Calculated properties

hydroxylated monoclinic HfO2(-111) surface (2.3 terminal OH/nm², 2.3 bridging OH/nm²), Cl atom (in Cl3Si; bonded to Si) of reacted SiCl4 (split into Cl3Si (on Hf and O) and Cl (on Hf)), adsorbate coverage of 0.76 per nm²
functional: r2SCAN ΔSCF on r2SCAN+rVV10 geometries
remark: not checked against measurements; other products may be lower
Cl 2p3/2 core-level shift with respect to Si-bound Cl in gaseous SiCl4: -2.70 eV
initial-state term of ΔEB(Cl 2p3/2) relative to Cl attached to Si in SiCl4 gas: -1.57 eV
final-state relaxation contribution to the Cl 2p3/2 chemical shift from chlorine bonded to silicon in the free SiCl4 molecule: -1.13 eV

clean, distorted cubic TaN(100) surface, Cl atom (bonded to Ta of the surface) of reacted ClF3 (split into Cl (on Ta) and 3 × F (on Ta)), adsorbate coverage of 0.65 per nm²
functional: r2SCAN ΔSCF on r2SCAN+rVV10 geometries
remark: not checked against measurements; the thin slab distorts; the surface is metastable, as it has a lower form; the slab is probably too thin, so it may be 0.4 eV off; other products may be lower
ΔEB(Cl 2p3/2) relative to Cl bound to 3 F in ClF3(g), with the adsorbate-free work function φ added to the Fermi-referenced EB: -11.21 eV
initial-state (IS) shift of the Cl 2p3/2 core-electron binding energy from that of Cl attached to 3 F in gaseous ClF3, corrected by adding the adsorbate-free surface's work function: -7.99 eV
core-hole relaxation component of the chlorine 2p3/2 binding energy shift relative to Cl bonded to 3 F in an isolated ClF3 molecule, vacuum-aligned by adding the work function of the adsorbate-free slab: -3.22 eV

clean GaAs(110), Cl atom (bonded to Ga of the surface) of reacted SiCl4 (split into Cl3Si (on As) and Cl (on Ga)), adsorbate coverage of 0.74 per nm²
functional: HSE06 ΔSCF on r2SCAN+rVV10 geometries
remark: not checked against measurements; other products may be lower
Cl 2p3/2 core-level shift with respect to Si-bound Cl in gaseous SiCl4: -3.90 eV

pristine (-111) facet of m-ZrO2, Cl atom (bonded to 2 Zr of the surface) of the adsorbed product of the step MoO2Cl2 → MoO2Cl* + Cl*, adsorbate coverage of 0.75 per nm²
functional: PBEsol ΔSCF on r2SCAN+rVV10 geometries
remark: not checked against measurements; the product may have lower forms
Cl 2p3/2 core-level shift with respect to Mo-bound Cl in gaseous MoO2Cl2: -3.28 eV

bare Si0.5Ge0.5(100) in the p(2×2) buckled-dimer reconstruction, Cl atom (bonded to Si of the surface) of reacted SiHCl3 (split into Cl2HSi (on Ge) and Cl (on Si)), adsorbate coverage of 0.82 per nm²
functional: HSE06 ΔSCF on r2SCAN+rVV10 geometries
remark: not checked against measurements; one random arrangement of the alloy; other products may be lower
Cl 2p3/2 core-level shift with respect to Si-bound Cl in gaseous SiHCl3: -2.75 eV

bare RuAl(110), Cl atom (in Cl2MoO2; bonded to Mo) of reacted MoO2Cl2 (split into Cl2MoO (on Al and Ru) and O (on Al and Ru)), coverage 1.00 per nm²
functional: RPBE ΔSCF on r2SCAN+rVV10 geometries
remark: not checked against measurements; other products may be lower
Cl 2p3/2 BE shift (after adding the work function of the surface without adsorbates, reference: Cl attached to Mo in MoO2Cl2 vapor): -3.63 eV

bare CoSi2(111), ending in a Si-Co-Si trilayer, Cl atom (bonded to Si and Co of the surface) of reacted GeCl4 (split into Cl3Ge (on Co and Si) and Cl (on Co and Si)), coverage 0.91 per nm²
functional: PBEsol ΔSCF on r2SCAN+rVV10 geometries
remark: not checked against measurements; other products may be lower
Cl 2p3/2 BE shift (after adding the work function of the surface without adsorbates, reference: Cl attached to Ge in GeCl4 vapor): -2.41 eV

Ir(111), with a quarter layer of O in fcc hollows (2×2), Cl atom (bonded to Ir of the surface) of reacted SiH2Cl2 (split into ClHSi (on Ir and O), OH (with O from the slab, with no bond to the surface) and Cl (on Ir)), coverage 0.98 per nm²
functional: PBEsol ΔSCF on r2SCAN+rVV10 geometries
remark: not checked against measurements; other products may be lower
Cl 2p3/2 BE shift (after adding the work function of the surface without adsorbates, reference: Cl attached to Si in SiH2Cl2 vapor): -3.38 eV